Computed values

Crystal & Case & Theory & Remark & Result \\
\hline
amorphous InGaZnO4 (cooled at 3 K/ps) & Zn atom (bonded to 4 O; 3.39 Å from the defect) at interstitial H (charge -1; as H on metal; nearest metals Zn at 1.6 Å, In at 1.8 Å, In at 3.4 Å, In at 3.4 Å and Zn at 3.4 Å) & r²SCAN & not checked against measurements; a learned potential made the glass; usually not the lowest form at this charge; includes a lasting rearrangement of the glass; without the cell's charged background, about 0.2 eV higher per unit of positive charge; with the core hole its sign may differ & initial-state Zn 1s binding-energy shift (relative to its element's mean in the defect-free film) -0.30 eV; initial-state Zn 1s binding-energy shift (relative to the same atom without the defect) -0.10 eV \\
monoclinic HfO₂ & Au interstitial & DD-RSH-CAM & a lower state may be missing; the carriers may be the host's own; a charge may not be stable; this method missed its lab check on levels & zero phonon line (electron capture at charge +2) 3.98 eV; relaxation energy (electron capture at charge +2) 1.70 eV; mean phonon energy (electron capture at charge +2) 62 meV; classical barrier to nonradiative capture (electron capture at charge +2) 0.76 eV; emission peak if radiative (electron capture at charge +2) 2.28 eV; emission width at 300 K (electron capture at charge +2) 0.84 eV \\
clean (100)-oriented tungsten surface & one impact of a neutral 25 eV He atom, incident along the normal, on a line that passes 1.41 Å from W at the top and 1.74 Å from W at the top, slab at 0 K, depths below the host's highest atom, negative above it & r2SCAN molecular dynamics & one trajectory, not a mean & gain in potential energy (at 82.6 fs) 3.22 eV; gain in potential energy (at 208.6 fs) 2.74 eV \\
isolated Ag adatom on Ag(111) biaxially stretched by 3% & - & RPBE & the same calculation in r2SCAN+rVV10 missed its lab check on metal adatoms & adsorption energy from the free atom (negative if bound) -1.568 eV \\
*AlI₂ → *AlI + *I on the Al/Sc-terminated Al₃Sc(111) facet & - & rev-vdW-DF2 & - & Al-I distance in the transition state (breaking bond) 3.06 Å; magnitude of the transition state's imaginary frequency (rigid slab) 62 cm-1; net Bader charge on the adsorbate in the transition state -0.74 e; zero-point correction to the forward barrier -0.01 eV \\
gaseous InH(OH)2 & name: hydridodihydroxoindium & ωB97M-V without VV10//ωB97X-D3(BJ) & not checked against measurements & mean static electronic polarizability 6.55 Å³ \\
Rh(EtCp)(cod) adsorbed on Rh(111) & cod: 1,5-cyclooctadiene & optB88-vdW//rev-vdW-DF2 & the same calculation in rev-vdW-DF2 missed its lab check on binding energies & harmonic free energy of adsorption at 10 Pa (200 °C) -0.30 eV; harmonic free energy of adsorption at 10 Pa (300 °C) -0.02 eV; harmonic free energy of adsorption at 10 Pa (400 °C) 0.26 eV \\
the gas-phase dissociative ionization e⁻ + NbCl2 → NbCl⁺ + Cl + 2 e⁻ & - & r2SCAN-D4//ωB97X-D3(BJ) & not checked against measurements & thermochemical threshold energy at 0 K 12.30 eV \\